Computed values

A C atom (in C5H9N2, which has no bond to the surface; bonded to 3 H and N; one of 2 alike) of reacted 1,3-dimethylimidazol-2-ylidene (turned into C5H9N2 (with H from the slab, with no bond to the surface)) on α-cristobalite SiO2(101) with 4.9 single silanols per nm² (coverage 0.61 per nm²) was studied in HSE06 ΔSCF on r2SCAN+rVV10 geometries (remark: not checked against measurements; other products may be lower), where its core-level C 1s binding-energy shift (relative to C bonded to 3 H and N in gaseous IMe) equals 0.73 eV. Within HSE06 ΔSCF on r2SCAN+rVV10 geometries, a C atom (in C12H30HfN3; bonded to 3 H and C; one of 6 alike) of the adsorbed product of the step Si-H* + Hf(NEt2)4 → Si-Hf(NEt2)3* + HNEt2 on Si(100)-(2×1):H with H–Si–Si–H dimers (adsorbed at a surface density of 0.85 × 10¹⁴ per cm²) (remark: not checked against measurements; the product may have lower forms) is found to have a core-level C 1s binding-energy shift (relative to C bonded to 3 H and C in gaseous Hf(NEt2)4) of -0.12 eV. Within PBEsol ΔSCF on r2SCAN+rVV10 geometries, a C atom (in C3H9Si; bonded to 3 H and Si; one of 3 alike) of the adsorbed product of the step O-H* + SiMe3(NMe2) → O-SiMe3* + HNMe2 on hydroxylated (111)-oriented slab of bixbyite Y₂O₃ with 3.1 bridged OH groups per nm² (adsorbed at a surface density of 0.52 × 10¹⁴ per cm²) (remark: not checked against measurements; the product may have lower forms) is found to have a C 1s binding energy shift vs. C bound to 3 H and Si in gas-phase DMATMS of -0.95 eV. Within r2SCAN ΔSCF on r2SCAN+rVV10 geometries, a C atom (bonded to 3 C, and to Ru of the surface) of intact adsorbed Ru(EtCp)2 on bare RuAl(110) (coverage 1.00 per nm²) (remark: not checked against measurements; partly dissociated, with a bond stretched by over 18%; at best metastable, as a reacted form is lower) is found to have a core-level C 1s binding-energy shift (relative to C bonded to 3 C and Ru in gaseous Ru(EtCp)2, after adding the adsorbate-free surface's work function) of -0.87 eV, an initial-state part of the C 1s shift (relative to C bonded to 3 C and Ru in gaseous Ru(EtCp)2, after adding the adsorbate-free surface's work function) of 1.64 eV and a final-state (screening) part of the C 1s shift (relative to C bonded to 3 C and Ru in gaseous Ru(EtCp)2, after adding the adsorbate-free surface's work function) of -2.51 eV. Within PBEsol ΔSCF on r2SCAN+rVV10 geometries, a C atom (bonded to H, 2 C and Ru, and to Ru of the surface) of intact adsorbed RuCp2 on Ru(0001) with one hcp-bound O atom per four top-layer Ru atoms (2×2 periodicity) (adsorbed at a surface density of 0.99 × 10¹⁴ per cm²) (remark: not checked against measurements) is found to have a vacuum-referenced C 1s binding-energy shift (work function of the adsorbate-free surface added) vs. C bonded to H, 2 C and Ru in gas-phase bis(cyclopentadienyl)ruthenium of -0.30 eV. Within RPBE ΔSCF on r2SCAN+rVV10 geometries, a C atom (bonded to 2 H, C and S) of intact adsorbed BuSH on Mo(110) (clean surface) (adsorbed at a surface density of 0.89 × 10¹⁴ per cm²) (remark: not checked against measurements; at best metastable, as a reacted form is lower) is found to have a core-level C 1s binding-energy shift (relative to C bonded to 2 H, C and S in gaseous BuSH, after adding the adsorbate-free surface's work function) of -1.69 eV. A C atom (bonded to 3 H and C) of intact adsorbed EtOH on hydroxylated monoclinic ZrO2(-111), with 4.5 bridging OH per nm² (coverage 0.75 per nm²) was studied in PBEsol ΔSCF on r2SCAN+rVV10 geometries (remark: not checked against measurements; a bond of the surface opens), where its core-level C 1s binding-energy shift (relative to C bonded to 3 H and C in gaseous EtOH) equals -0.69 eV. Within r2SCAN ΔSCF on r2SCAN+rVV10 geometries, a C atom (in C5HF6O2; bonded to H and 2 C) of reacted hexafluoroacetylacetone (enol) (split into C5HF6O2 (on Ga) and H (on O)) on amorphous InGaZnO₄ surface with OH at an areal density of 6.9 nm⁻² (adsorbed at a surface density of 0.86 × 10¹⁴ per cm²) (remark: not checked against measurements; one small patch, and a learned potential made the glass; the surface is metastable, as it has a lower form; other products may be lower; less sure, as electrons probably drifted into a level that the hole pulls down) is found to have a C 1s XPS chemical shift with respect to gaseous hfacH (C bonded to H and 2 C) of -1.67 eV and a final-state (screening) part of the C 1s shift (relative to C bonded to H and 2 C in gaseous Hhfac) of -1.19 eV. A C atom (bonded to 3 H and Al) of intact adsorbed AlMe3 on Rh(111) (clean surface) (adsorbed at a surface density of 1.01 × 10¹⁴ per cm²) was studied in PBEsol ΔSCF on r2SCAN+rVV10 geometries (remark: not checked against measurements), where its C 1s binding energy plus the adsorbate-free surface's work function, minus the 1s binding energy of C bonded to 3 H and Al in gaseous AlMe3 equals -0.98 eV. A C atom (in C5H5; bonded to H and 2 C, and to Ir of the surface; one of 5 alike) of the adsorbed product of the step RuCp2 → Ru(C5H5)* + C5H5* on 0.25 ML O(fcc)/Ir(111)-(2×2) (adsorbed at a surface density of 0.98 × 10¹⁴ per cm²) was studied in RPBE ΔSCF on r2SCAN+rVV10 geometries (remark: not checked against measurements; the product may have lower forms), where its vacuum-referenced C 1s binding-energy shift (work function of the adsorbate-free surface added) vs. C bonded to H, 2 C and Ru in gas-phase bis(cyclopentadienyl)ruthenium equals -0.42 eV. Within PBEsol ΔSCF on r2SCAN+rVV10 geometries, a C atom (in C9H21HfO3; bonded to H, O and 2 C; one of 3 alike) of the adsorbed product of the step O-H* + Hf(OiPr)4 → O-Hf(OiPr)3* + iPrOH on OH-terminated m-HfO₂(-111) (terminal OH: 2.3 nm⁻², bridging OH: 2.3 nm⁻²) (adsorbed at a surface density of 0.76 × 10¹⁴ per cm²) (remark: not checked against measurements; the product may have lower forms) is found to have a core-level C 1s binding-energy shift (relative to C bonded to H, O and 2 C in gaseous Hf(OiPr)4) of 0.04 eV. Within HSE06 ΔSCF on r2SCAN+rVV10 geometries, a C atom (bonded to H and 2 C; C-C 1.38 to 1.43 Å; one of 4 alike) of intact adsorbed MgCp2 on amorphous Al₂O₃ surface with OH at an areal density of 7.2 nm⁻² (adsorbed at a surface density of 0.90 × 10¹⁴ per cm²) (remark: not checked against measurements; one small patch, and a learned potential made the glass; the surface is metastable, as it has a lower form; partly dissociated, with a bond stretched by over 18%; a bond of the surface opens) is found to have a C 1s CLS (zero at C attached to H, 2 C and Mg in gas-phase Mg(Cp)2) of -1.59 eV.